Relaxed structures from a DFT study of interstitial B at the 30° Shockley partial in Ge (Fd-3m)

They can include metastable forms and reference structures, such as a clean host or a free molecule. Learned potentials proposed many of the starting structures, and made any amorphous part.

The defect in the perfect supercell (BGe576, net moment 1 μB), relaxed in r2SCAN:
577
Lattice="20.8635 -19.6703 0 20.8635 19.6703 0 0 0 16.0607" pbc="T T T"
Ge 20.855 -17.234 -0.001
Ge 23.176 -16.404 0
Ge 16.229 -13.939 -0.001
Ge 23.181 -13.944 0.001
Ge 18.547 -13.12 0
Ge 25.5 -13.118 0.001
Ge 11.595 -10.654 -0.001
Ge 18.546 -10.661 0
Ge 25.499 -10.659 0.002
Ge 13.912 -9.837 0
Ge 20.864 -9.841 0.001
Ge 27.816 -9.832 0.003
Ge 13.91 -7.378 0
Ge 20.855 -7.383 0.001
Ge 27.772 -7.373 0.001
Ge 34.123 -6.914 0.001
Ge 9.279 -6.554 -0.001
Ge 16.226 -6.56 0
Ge 23.168 -6.559 0.001
Ge 30.073 -6.531 0.002
Ge 9.275 -4.096 0
Ge 16.226 -4.101 0.001
Ge 23.173 -4.101 0.001
Ge 30.101 -4.075 0
Ge 4.642 -3.272 -0.001
Ge 11.592 -3.277 0.001
Ge 18.544 -3.285 0.001
Ge 25.488 -3.275 0.001
Ge 4.645 -0.812 -0.001
Ge 11.593 -0.819 0.001
Ge 18.547 -0.828 0.002
Ge 25.493 -0.817 0
Ge 6.964 0.013 0
Ge 13.911 -0.001 0.001
Ge 20.863 -0.005 0.001
Ge 27.809 0.008 0
Ge 6.972 2.476 0.001
Ge 13.915 2.458 0.002
Ge 20.867 2.452 0.001
Ge 27.815 2.466 -0.001
Ge 34.772 2.456 -0.002
Ge 9.294 3.307 0.002
Ge 16.239 3.26 0.003
Ge 23.183 3.277 0
Ge 30.131 3.291 -0.001
Ge 37.091 3.273 -0.002
Ge 16.247 5.711 0.004
Ge 23.188 5.735 0
Ge 30.136 5.747 -0.001
Ge 9.316 5.777 0.003
Ge 18.559 6.547 0.001
Ge 11.64 6.634 0.005
Ge 25.504 6.56 -0.001
Ge 32.457 6.558 -0.001
Ge 18.563 9.005 0
Ge 25.509 9.017 -0.001
Ge 11.724 9.125 0.008
Ge 14.172 9.749 0.022
Ge 27.825 9.84 -0.001
Ge 27.826 12.297 -0.001
Ge 19.702 -16.403 2.006
Ge 19.705 -13.943 2.006
Ge 26.668 -13.93 2.007
Ge 15.071 -13.117 2.006
Ge 22.023 -13.122 2.008
Ge 15.071 -10.658 2.007
Ge 22.022 -10.663 2.008
Ge 28.992 -10.645 2.004
Ge 10.437 -9.833 2.007
Ge 17.388 -9.84 2.007
Ge 24.339 -9.839 2.009
Ge 10.436 -7.375 2.007
Ge 17.383 -7.381 2.008
Ge 24.32 -7.38 2.011
Ge 12.752 -6.557 2.007
Ge 19.699 -6.562 2.009
Ge 26.629 -6.552 2.016
Ge 5.799 -4.095 2.006
Ge 12.75 -4.098 2.008
Ge 19.701 -4.105 2.009
Ge 26.64 -4.094 2.011
Ge 33.547 -3.97 2.048
Ge 8.116 -3.275 2.007
Ge 15.067 -3.28 2.008
Ge 22.016 -3.282 2.009
Ge 28.954 -3.264 2.016
Ge 35.918 -3.314 1.995
Ge 1.161 -0.824 2.005
Ge 8.117 -0.817 2.007
Ge 15.069 -0.822 2.009
Ge 22.02 -0.824 2.009
Ge 28.964 -0.807 2.01
Ge 35.924 -0.845 1.997
Ge 3.479 0.001 2.006
Ge 10.434 0.003 2.008
Ge 17.39 -0.011 2.01
Ge 24.336 0.001 2.008
Ge 31.278 0.024 2.012
Ge 38.243 -0.019 2.001
Ge 17.394 2.444 2.013
Ge 38.248 2.443 2.003
Ge 3.482 2.458 2.006
Ge 10.437 2.461 2.009
Ge 24.341 2.459 2.008
Ge 31.288 2.477 2.008
Ge 5.801 3.282 2.007
Ge 12.753 3.28 2.008
Ge 19.71 3.27 2.009
Ge 26.657 3.284 2.008
Ge 33.613 3.278 2.006
Ge 12.764 5.739 2.01
Ge 19.716 5.727 2.01
Ge 26.662 5.741 2.007
Ge 33.616 5.736 2.006
Ge 15.106 6.474 2.048
Ge 8.124 6.566 2.007
Ge 22.031 6.554 2.008
Ge 28.979 6.564 2.007
Ge 22.037 9.012 2.007
Ge 28.982 9.021 2.007
Ge 17.432 9.802 2.037
Ge 24.352 9.836 2.007
Ge 10.452 9.853 2.005
Ge 24.358 12.294 2.008
Ge 19.779 13.104 2.031
Ge 26.67 13.118 2.007
Ge 19.704 15.559 2
Ge 22.021 16.39 2.002
Ge 31.126 -7.365 2.062
Ge 15.144 8.907 2.078
Ge 17.491 12.259 2.053
Ge 33.356 -6.4 2.196
Ge 20.865 -17.218 4.013
Ge 23.183 -16.396 4.014
Ge 16.229 -13.94 4.013
Ge 23.185 -13.938 4.015
Ge 18.547 -13.121 4.014
Ge 25.503 -13.116 4.015
Ge 11.596 -10.655 4.014
Ge 18.546 -10.662 4.015
Ge 25.502 -10.658 4.015
Ge 13.913 -9.837 4.014
Ge 20.863 -9.843 4.016
Ge 27.82 -9.833 4.016
Ge 13.91 -7.378 4.014
Ge 20.854 -7.385 4.016
Ge 27.749 -7.376 4.044
Ge 9.28 -6.554 4.015
Ge 16.225 -6.56 4.014
Ge 23.167 -6.56 4.02
Ge 9.275 -4.096 4.015
Ge 16.225 -4.101 4.016
Ge 23.172 -4.102 4.017
Ge 30.105 -4.081 4.029
Ge 37.085 -4.106 4.011
Ge 4.638 -3.276 4.013
Ge 11.592 -3.277 4.016
Ge 18.543 -3.285 4.017
Ge 25.486 -3.275 4.019
Ge 4.639 -0.818 4.014
Ge 11.592 -0.818 4.016
Ge 18.546 -0.828 4.019
Ge 25.492 -0.817 4.017
Ge 32.431 -0.768 4.035
Ge 39.407 -0.83 4.01
Ge 6.957 0.003 4.015
Ge 13.91 0 4.016
Ge 20.862 -0.005 4.016
Ge 27.808 0.009 4.018
Ge 34.77 -0.009 4.01
Ge 6.959 2.461 4.015
Ge 13.914 2.458 4.018
Ge 20.867 2.453 4.017
Ge 27.815 2.466 4.015
Ge 34.773 2.452 4.011
Ge 16.244 3.241 4.036
Ge 9.277 3.282 4.016
Ge 23.183 3.278 4.015
Ge 30.131 3.291 4.017
Ge 37.092 3.27 4.012
Ge 9.279 5.741 4.016
Ge 16.26 5.687 4.048
Ge 23.189 5.736 4.015
Ge 30.137 5.747 4.014
Ge 18.567 6.534 4.028
Ge 11.598 6.56 4.015
Ge 25.504 6.56 4.015
Ge 32.458 6.558 4.014
Ge 11.594 9.02 4.019
Ge 18.586 8.989 4.033
Ge 25.509 9.018 4.015
Ge 13.917 9.821 4.002
Ge 20.894 9.825 4.025
Ge 27.824 9.842 4.013
Ge 13.909 12.286 3.977
Ge 20.912 12.282 4.035
Ge 27.827 12.299 4.015
Ge 16.234 13.108 3.989
Ge 23.216 13.113 4.027
Ge 23.184 15.57 4.012
Ge 18.543 16.382 4.007
Ge 20.862 19.664 4.012
Ge 30.041 -6.54 4.077
Ge 32.408 -3.211 4.065
Ge 19.705 -16.398 6.021
Ge 19.706 -13.94 6.022
Ge 26.663 -13.933 6.024
Ge 15.071 -13.118 6.021
Ge 22.024 -13.12 6.023
Ge 15.071 -10.659 6.022
Ge 22.023 -10.662 6.023
Ge 28.978 -10.653 6.026
Ge 10.439 -9.833 6.021
Ge 17.388 -9.841 6.023
Ge 24.339 -9.839 6.024
Ge 10.441 -7.375 6.02
Ge 17.38 -7.382 6.022
Ge 24.31 -7.381 6.036
Ge 31.287 -7.374 6.027
Ge 12.755 -6.557 6.022
Ge 19.694 -6.565 6.022
Ge 26.615 -6.552 6.048
Ge 33.615 -6.562 6.005
Ge 5.799 -4.095 6.021
Ge 12.751 -4.098 6.023
Ge 19.699 -4.108 6.023
Ge 26.639 -4.093 6.03
Ge 33.607 -4.097 6.021
Ge 8.117 -3.275 6.022
Ge 15.067 -3.28 6.024
Ge 22.013 -3.282 6.023
Ge 28.953 -3.264 6.034
Ge 35.928 -3.283 6.02
Ge 1.159 -0.824 6.02
Ge 8.117 -0.817 6.023
Ge 15.069 -0.822 6.025
Ge 22.019 -0.825 6.022
Ge 28.963 -0.806 6.028
Ge 35.929 -0.824 6.02
Ge 3.478 -0.001 6.022
Ge 10.434 0.003 6.024
Ge 17.392 -0.018 6.032
Ge 24.333 0.002 6.022
Ge 31.276 0.032 6.039
Ge 38.249 -0.007 6.019
Ge 17.399 2.434 6.039
Ge 3.48 2.457 6.022
Ge 10.436 2.462 6.024
Ge 24.342 2.459 6.021
Ge 31.287 2.484 6.03
Ge 38.251 2.452 6.02
Ge 5.798 3.278 6.023
Ge 12.754 3.281 6.025
Ge 19.713 3.265 6.03
Ge 26.657 3.286 6.021
Ge 33.614 3.277 6.02
Ge 12.756 5.74 6.025
Ge 19.722 5.722 6.033
Ge 26.664 5.742 6.02
Ge 33.617 5.736 6.02
Ge 8.118 6.558 6.024
Ge 15.077 6.554 6.024
Ge 22.036 6.55 6.028
Ge 28.979 6.57 6.019
Ge 15.076 9.019 6.022
Ge 22.045 9.008 6.031
Ge 28.984 9.025 6.019
Ge 10.433 9.838 6.027
Ge 17.399 9.826 6.019
Ge 24.358 9.835 6.027
Ge 17.383 12.286 6.009
Ge 24.365 12.293 6.031
Ge 19.708 13.107 6.015
Ge 26.677 13.118 6.027
Ge 19.704 15.566 6.018
Ge 22.022 16.388 6.02
Ge 20.865 -17.216 8.03
Ge 23.183 -16.395 8.03
Ge 16.23 -13.938 8.029
Ge 23.185 -13.937 8.031
Ge 18.547 -13.12 8.03
Ge 25.503 -13.115 8.032
Ge 11.597 -10.654 8.029
Ge 18.546 -10.662 8.031
Ge 25.5 -10.657 8.032
Ge 13.914 -9.837 8.03
Ge 20.863 -9.842 8.032
Ge 27.817 -9.834 8.033
Ge 13.91 -7.379 8.03
Ge 20.842 -7.385 8.033
Ge 27.808 -7.375 8.033
Ge 9.289 -6.553 8.029
Ge 16.225 -6.561 8.031
Ge 23.15 -6.559 8.034
Ge 30.129 -6.551 8.033
Ge 9.277 -4.095 8.03
Ge 16.225 -4.103 8.031
Ge 23.167 -4.101 8.032
Ge 30.125 -4.091 8.03
Ge 37.09 -4.105 8.027
Ge 4.638 -3.277 8.029
Ge 11.593 -3.275 8.031
Ge 18.545 -3.294 8.033
Ge 25.479 -3.271 8.031
Ge 32.445 -3.275 8.027
Ge 4.638 -0.819 8.03
Ge 11.594 -0.817 8.031
Ge 18.551 -0.841 8.033
Ge 25.488 -0.814 8.03
Ge 32.448 -0.812 8.027
Ge 39.408 -0.826 8.027
Ge 6.957 0.002 8.03
Ge 13.911 0.001 8.032
Ge 20.864 -0.011 8.031
Ge 27.802 0.015 8.029
Ge 34.77 -0.001 8.027
Ge 20.873 2.445 8.032
Ge 6.958 2.46 8.031
Ge 13.913 2.46 8.033
Ge 27.813 2.471 8.029
Ge 34.773 2.458 8.028
Ge 9.276 3.281 8.032
Ge 16.233 3.276 8.034
Ge 23.187 3.274 8.03
Ge 30.125 3.309 8.027
Ge 37.092 3.273 8.029
Ge 9.278 5.74 8.033
Ge 16.233 5.738 8.035
Ge 23.196 5.73 8.03
Ge 30.134 5.759 8.028
Ge 11.597 6.56 8.034
Ge 18.554 6.552 8.031
Ge 25.51 6.558 8.03
Ge 32.459 6.558 8.029
Ge 11.598 9.02 8.034
Ge 18.553 9.012 8.03
Ge 25.519 9.015 8.029
Ge 13.918 9.836 8.036
Ge 20.873 9.832 8.029
Ge 27.832 9.841 8.029
Ge 13.903 12.298 8.031
Ge 20.866 12.29 8.025
Ge 27.84 12.298 8.028
Ge 16.229 13.106 8.025
Ge 23.188 13.112 8.027
Ge 23.184 15.57 8.028
Ge 18.545 16.386 8.027
Ge 20.864 19.666 8.029
Ge 19.706 -16.397 10.038
Ge 19.707 -13.939 10.038
Ge 26.664 -13.933 10.04
Ge 15.072 -13.117 10.037
Ge 22.025 -13.119 10.039
Ge 15.071 -10.659 10.038
Ge 22.024 -10.661 10.04
Ge 28.98 -10.652 10.041
Ge 10.44 -9.833 10.038
Ge 17.388 -9.84 10.039
Ge 24.341 -9.838 10.041
Ge 10.441 -7.375 10.038
Ge 17.379 -7.382 10.04
Ge 24.314 -7.38 10.031
Ge 31.292 -7.372 10.039
Ge 12.755 -6.557 10.039
Ge 19.694 -6.565 10.043
Ge 26.622 -6.551 10.021
Ge 5.8 -4.095 10.036
Ge 12.751 -4.098 10.039
Ge 19.699 -4.109 10.041
Ge 26.64 -4.092 10.033
Ge 33.608 -4.092 10.033
Ge 8.117 -3.275 10.038
Ge 15.067 -3.28 10.039
Ge 22.013 -3.282 10.04
Ge 28.954 -3.262 10.027
Ge 35.929 -3.28 10.034
Ge 1.16 -0.823 10.037
Ge 8.117 -0.816 10.038
Ge 15.069 -0.821 10.039
Ge 22.02 -0.825 10.04
Ge 28.964 -0.804 10.031
Ge 35.93 -0.822 10.035
Ge 3.478 -0.001 10.038
Ge 10.435 0.004 10.039
Ge 17.391 -0.016 10.034
Ge 24.334 0.002 10.04
Ge 31.274 0.039 10.013
Ge 38.25 -0.005 10.037
Ge 17.398 2.438 10.03
Ge 3.48 2.457 10.038
Ge 10.436 2.463 10.041
Ge 24.342 2.459 10.039
Ge 31.287 2.488 10.025
Ge 38.251 2.453 10.037
Ge 5.798 3.279 10.039
Ge 12.755 3.282 10.041
Ge 19.712 3.266 10.034
Ge 26.657 3.286 10.038
Ge 33.614 3.279 10.037
Ge 12.757 5.742 10.043
Ge 19.721 5.723 10.03
Ge 26.665 5.742 10.038
Ge 33.617 5.737 10.037
Ge 8.119 6.559 10.042
Ge 15.077 6.558 10.045
Ge 22.036 6.551 10.032
Ge 28.98 6.569 10.039
Ge 22.044 9.008 10.028
Ge 28.985 9.024 10.039
Ge 10.434 9.84 10.041
Ge 17.4 9.828 10.042
Ge 24.358 9.835 10.031
Ge 17.386 12.287 10.039
Ge 24.369 12.293 10.022
Ge 19.711 13.108 10.036
Ge 26.68 13.118 10.029
Ge 19.705 15.567 10.035
Ge 22.024 16.389 10.036
Ge 33.618 -6.556 10.057
Ge 15.076 9.023 10.052
Ge 20.866 -17.217 12.046
Ge 23.184 -16.395 12.047
Ge 16.23 -13.939 12.046
Ge 23.186 -13.937 12.047
Ge 18.547 -13.12 12.046
Ge 25.505 -13.114 12.049
Ge 11.596 -10.654 12.045
Ge 18.546 -10.661 12.046
Ge 25.505 -10.656 12.05
Ge 13.913 -9.837 12.046
Ge 20.864 -9.842 12.047
Ge 13.91 -7.378 12.047
Ge 20.855 -7.385 12.047
Ge 27.762 -7.374 12.025
Ge 9.28 -6.554 12.044
Ge 16.225 -6.56 12.048
Ge 23.168 -6.56 12.044
Ge 30.057 -6.536 11.995
Ge 9.276 -4.095 12.045
Ge 16.225 -4.101 12.047
Ge 23.172 -4.102 12.046
Ge 30.108 -4.076 12.032
Ge 37.088 -4.102 12.042
Ge 4.639 -3.275 12.045
Ge 11.593 -3.276 12.046
Ge 18.543 -3.285 12.047
Ge 25.486 -3.275 12.043
Ge 32.406 -3.194 11.982
Ge 4.639 -0.818 12.045
Ge 11.593 -0.818 12.047
Ge 18.546 -0.828 12.046
Ge 25.493 -0.817 12.044
Ge 32.429 -0.756 12.016
Ge 39.408 -0.827 12.045
Ge 6.958 0.004 12.046
Ge 13.91 0.001 12.048
Ge 20.862 -0.004 12.046
Ge 27.808 0.01 12.042
Ge 34.77 -0.004 12.044
Ge 6.96 2.462 12.047
Ge 13.914 2.461 12.049
Ge 20.867 2.453 12.045
Ge 27.816 2.467 12.044
Ge 34.774 2.456 12.046
Ge 16.242 3.248 12.034
Ge 9.278 3.284 12.049
Ge 23.183 3.278 12.045
Ge 30.132 3.291 12.041
Ge 37.092 3.273 12.045
Ge 16.257 5.696 12.024
Ge 23.189 5.736 12.044
Ge 30.138 5.747 12.044
Ge 18.567 6.535 12.035
Ge 25.505 6.56 12.044
Ge 32.458 6.558 12.045
Ge 18.584 8.99 12.029
Ge 25.509 9.018 12.043
Ge 20.894 9.825 12.033
Ge 27.825 9.842 12.044
Ge 20.923 12.283 12.011
Ge 27.827 12.299 12.043
Ge 23.223 13.113 12.026
Ge 23.186 15.571 12.043
Ge 18.546 16.384 12.045
Ge 20.863 19.665 12.045
Ge 27.824 -9.831 12.051
Ge 9.281 5.744 12.05
Ge 11.6 6.563 12.053
Ge 11.597 9.024 12.05
Ge 13.917 9.832 12.073
Ge 13.916 12.297 12.085
Ge 16.242 13.112 12.059
Ge 33.382 -6.364 13.867
Ge 31.154 -7.357 14.012
Ge 26.63 -6.552 14.048
Ge 33.546 -3.942 13.996
Ge 28.954 -3.263 14.045
Ge 28.965 -0.806 14.05
Ge 31.279 0.025 14.044
Ge 31.289 2.477 14.05
Ge 15.104 6.489 14.028
Ge 15.137 8.928 14.008
Ge 17.432 9.807 14.025
Ge 17.514 12.263 13.984
Ge 24.358 12.294 14.048
Ge 19.796 13.108 14.013
Ge 19.709 15.561 14.05
Ge 19.703 -16.402 14.053
Ge 19.706 -13.942 14.054
Ge 26.671 -13.927 14.057
Ge 15.071 -13.117 14.053
Ge 22.023 -13.121 14.054
Ge 15.071 -10.658 14.053
Ge 22.023 -10.662 14.055
Ge 28.999 -10.64 14.064
Ge 10.437 -9.833 14.052
Ge 17.388 -9.839 14.054
Ge 24.339 -9.839 14.055
Ge 10.436 -7.375 14.053
Ge 17.384 -7.381 14.054
Ge 24.321 -7.38 14.052
Ge 12.752 -6.557 14.054
Ge 19.699 -6.562 14.054
Ge 5.799 -4.095 14.052
Ge 12.75 -4.098 14.054
Ge 19.701 -4.105 14.054
Ge 26.641 -4.094 14.051
Ge 8.116 -3.275 14.053
Ge 15.067 -3.28 14.054
Ge 22.017 -3.281 14.054
Ge 35.922 -3.304 14.056
Ge 1.162 -0.822 14.053
Ge 8.117 -0.816 14.054
Ge 15.069 -0.822 14.054
Ge 22.02 -0.823 14.053
Ge 35.926 -0.838 14.057
Ge 3.48 0.002 14.054
Ge 10.434 0.004 14.055
Ge 17.39 -0.01 14.054
Ge 24.336 0.001 14.053
Ge 38.244 -0.015 14.054
Ge 17.394 2.445 14.053
Ge 38.249 2.446 14.054
Ge 3.483 2.46 14.054
Ge 10.438 2.463 14.056
Ge 24.341 2.459 14.053
Ge 5.802 3.284 14.055
Ge 12.753 3.284 14.059
Ge 19.71 3.271 14.054
Ge 26.657 3.284 14.052
Ge 33.613 3.279 14.052
Ge 12.764 5.744 14.06
Ge 19.716 5.728 14.053
Ge 26.662 5.741 14.052
Ge 33.616 5.737 14.052
Ge 8.128 6.57 14.06
Ge 22.031 6.554 14.052
Ge 28.979 6.564 14.051
Ge 22.038 9.012 14.05
Ge 28.982 9.021 14.052
Ge 24.353 9.836 14.051
Ge 10.462 9.858 14.067
Ge 26.671 13.117 14.051
Ge 22.024 16.392 14.054
B 14.816 11.649 16.05
Ge 16.391 12.893 16.037
Ge 37.03 -4.26 16.055
Ge 32.407 -3.23 16.057
Ge 39.386 -0.874 16.057
Ge 32.433 -0.781 16.059
Ge 34.766 -0.003 16.058
Ge 20.88 9.83 16.059
Ge 20.897 12.288 16.056
Ge 23.205 13.114 16.059
Ge 23.189 15.573 16.059
Ge 18.489 16.32 16.054
Ge 20.845 19.641 16.059
